r2SCAN gives WFe2Pt (I-4m2) an imaginary part of the dielectric constant due to interband transitions at 0.5 eV of 57, an imaginary part of the dielectric constant due to interband transitions at 0.75 eV of 46, an imaginary part of the dielectric constant due to interband transitions at 1 eV of 38, an imaginary part of the dielectric constant due to interband transitions at 1.25 eV of 34, an imaginary part of the dielectric constant due to interband transitions at 1.5 eV of 29 and an imaginary part of the dielectric constant due to interband transitions at 2 eV of 29.
r2SCAN gives La2Pd3PtP4 (P-4m2) an imaginary part of the dielectric constant due to interband transitions at 3 eV of 12 and an imaginary part of the dielectric constant due to interband transitions at 5 eV of 7.7.
r2SCAN gives Ti5TaRu6 (Immm) an imaginary part of the dielectric constant due to interband transitions at 0.5 eV of 23, an imaginary part of the dielectric constant due to interband transitions at 0.75 eV of 29, an imaginary part of the dielectric constant due to interband transitions at 1 eV of 21, an imaginary part of the dielectric constant due to interband transitions at 1.25 eV of 17, an imaginary part of the dielectric constant due to interband transitions at 1.5 eV of 19 and an imaginary part of the dielectric constant due to interband transitions at 2 eV of 34.
r2SCAN gives YAgSn2 (P4/mmm) an imaginary part of the dielectric constant due to interband transitions at 0.5 eV of 84, an imaginary part of the dielectric constant due to interband transitions at 0.75 eV of 56, an imaginary part of the dielectric constant due to interband transitions at 1 eV of 41, an imaginary part of the dielectric constant due to interband transitions at 1.25 eV of 28, an imaginary part of the dielectric constant due to interband transitions at 1.5 eV of 29 and an imaginary part of the dielectric constant due to interband transitions at 2 eV of 18.
r2SCAN predicts that HfTaCAs (P-3m1) has an imaginary part of the dielectric constant due to interband transitions at 0.5 eV of 55, an imaginary part of the dielectric constant due to interband transitions at 0.75 eV of 54, an imaginary part of the dielectric constant due to interband transitions at 1 eV of 39, an imaginary part of the dielectric constant due to interband transitions at 1.25 eV of 33, an imaginary part of the dielectric constant due to interband transitions at 1.5 eV of 25 and an imaginary part of the dielectric constant due to interband transitions at 2 eV of 18.
r2SCAN predicts that Mg2Pd3Pt4 (C2/m) has an imaginary part of the dielectric constant due to interband transitions at 0.5 eV of 88, an imaginary part of the dielectric constant due to interband transitions at 0.75 eV of 64, an imaginary part of the dielectric constant due to interband transitions at 1 eV of 51, an imaginary part of the dielectric constant due to interband transitions at 1.25 eV of 42, an imaginary part of the dielectric constant due to interband transitions at 1.5 eV of 37 and an imaginary part of the dielectric constant due to interband transitions at 2 eV of 26.
r2SCAN gives Au6GaGe (P-1) an imaginary part of the dielectric constant due to interband transitions at 0.5 eV of 91, an imaginary part of the dielectric constant due to interband transitions at 0.75 eV of 78, an imaginary part of the dielectric constant due to interband transitions at 1 eV of 64, an imaginary part of the dielectric constant due to interband transitions at 1.25 eV of 44, an imaginary part of the dielectric constant due to interband transitions at 1.5 eV of 33 and an imaginary part of the dielectric constant due to interband transitions at 2 eV of 19.
r2SCAN gives Zr4PdCu3 (Cm) an imaginary part of the dielectric constant due to interband transitions at 0.5 eV of 101, an imaginary part of the dielectric constant due to interband transitions at 0.75 eV of 62, an imaginary part of the dielectric constant due to interband transitions at 1 eV of 49, an imaginary part of the dielectric constant due to interband transitions at 1.25 eV of 41, an imaginary part of the dielectric constant due to interband transitions at 1.5 eV of 31 and an imaginary part of the dielectric constant due to interband transitions at 2 eV of 19.
r2SCAN gives BaCaPt8B2 (P6/mmm) an imaginary part of the dielectric constant due to interband transitions at 3 eV of 13 and an imaginary part of the dielectric constant due to interband transitions at 5 eV of 4.7.
r2SCAN gives CuSi3P4 (Fmm2) an imaginary part of the dielectric constant due to interband transitions at 3 eV of 11 and an imaginary part of the dielectric constant due to interband transitions at 5 eV of 11.
r2SCAN predicts that La3ZnGa2 (P-3m1) has an imaginary part of the dielectric constant due to interband transitions at 0.5 eV of 41, an imaginary part of the dielectric constant due to interband transitions at 0.75 eV of 27, an imaginary part of the dielectric constant due to interband transitions at 1 eV of 39, an imaginary part of the dielectric constant due to interband transitions at 1.25 eV of 40, an imaginary part of the dielectric constant due to interband transitions at 1.5 eV of 36 and an imaginary part of the dielectric constant due to interband transitions at 2 eV of 26.
r2SCAN predicts that RhCu7 (Fm-3m) has an imaginary part of the dielectric constant due to interband transitions at 0.5 eV of 55, an imaginary part of the dielectric constant due to interband transitions at 0.75 eV of 41, an imaginary part of the dielectric constant due to interband transitions at 1 eV of 50, an imaginary part of the dielectric constant due to interband transitions at 1.25 eV of 43, an imaginary part of the dielectric constant due to interband transitions at 1.5 eV of 35 and an imaginary part of the dielectric constant due to interband transitions at 2 eV of 22.
r2SCAN predicts that TaPd4Pt4 (I4/mmm) has an imaginary part of the dielectric constant due to interband transitions at 3 eV of 22 and an imaginary part of the dielectric constant due to interband transitions at 5 eV of 6.1.
r2SCAN gives Ti2Zn5Sn (Pbam) an imaginary part of the dielectric constant due to interband transitions at 3 eV of 10 and an imaginary part of the dielectric constant due to interband transitions at 5 eV of 17.
r2SCAN predicts that Sr2Ir4GaSn3 (P-4m2) has an imaginary part of the dielectric constant due to interband transitions at 3 eV of 8.4 and an imaginary part of the dielectric constant due to interband transitions at 5 eV of 5.0.
r2SCAN gives Zr2Cu4GaAl (P-3m1) an imaginary part of the dielectric constant due to interband transitions at 3 eV of 15 and an imaginary part of the dielectric constant due to interband transitions at 5 eV of 11.
r2SCAN gives Ta5Ru (C2/m) an imaginary part of the dielectric constant due to interband transitions at 3 eV of 18 and an imaginary part of the dielectric constant due to interband transitions at 5 eV of 13.
r2SCAN gives Ca2ZrRh3 (Cmmm) an imaginary part of the dielectric constant due to interband transitions at 0.5 eV of 45, an imaginary part of the dielectric constant due to interband transitions at 0.75 eV of 36, an imaginary part of the dielectric constant due to interband transitions at 1 eV of 32, an imaginary part of the dielectric constant due to interband transitions at 1.25 eV of 23, an imaginary part of the dielectric constant due to interband transitions at 1.5 eV of 16 and an imaginary part of the dielectric constant due to interband transitions at 2 eV of 11.
r2SCAN gives ScNiCu (Cmcm) an imaginary part of the dielectric constant due to interband transitions at 3 eV of 11 and an imaginary part of the dielectric constant due to interband transitions at 5 eV of 8.6.
r2SCAN gives FeCo2CuN (P4/mmm) an imaginary part of the dielectric constant due to interband transitions at 0.5 eV of 26, an imaginary part of the dielectric constant due to interband transitions at 0.75 eV of 31, an imaginary part of the dielectric constant due to interband transitions at 1 eV of 29, an imaginary part of the dielectric constant due to interband transitions at 1.25 eV of 23, an imaginary part of the dielectric constant due to interband transitions at 1.5 eV of 15 and an imaginary part of the dielectric constant due to interband transitions at 2 eV of 16.
r2SCAN gives SrRhZn2Ga (P4/mmm) an imaginary part of the dielectric constant due to interband transitions at 0.5 eV of 2.7, an imaginary part of the dielectric constant due to interband transitions at 0.75 eV of 2.6, an imaginary part of the dielectric constant due to interband transitions at 1 eV of 5.5, an imaginary part of the dielectric constant due to interband transitions at 1.25 eV of 8.5, an imaginary part of the dielectric constant due to interband transitions at 1.5 eV of 9.7 and an imaginary part of the dielectric constant due to interband transitions at 2 eV of 12.
r²SCAN+rVV10 predicts that CeAuSb (P63/mmc) has an imaginary part of the dielectric constant due to interband transitions at 0.5 eV of 8.4, an imaginary part of the dielectric constant due to interband transitions at 0.75 eV of 12, an imaginary part of the dielectric constant due to interband transitions at 1 eV of 16, an imaginary part of the dielectric constant due to interband transitions at 1.25 eV of 19, an imaginary part of the dielectric constant due to interband transitions at 1.5 eV of 23 and an imaginary part of the dielectric constant due to interband transitions at 2 eV of 21.
r2SCAN gives Mg2HfPd2 (Cmmm) an imaginary part of the dielectric constant due to interband transitions at 3 eV of 9.3 and an imaginary part of the dielectric constant due to interband transitions at 5 eV of 6.2.
r2SCAN predicts that Sc3Pd7 (C2/m) has an imaginary part of the dielectric constant due to interband transitions at 0.5 eV of 49, an imaginary part of the dielectric constant due to interband transitions at 0.75 eV of 31, an imaginary part of the dielectric constant due to interband transitions at 1 eV of 19, an imaginary part of the dielectric constant due to interband transitions at 1.25 eV of 18, an imaginary part of the dielectric constant due to interband transitions at 1.5 eV of 18 and an imaginary part of the dielectric constant due to interband transitions at 2 eV of 22.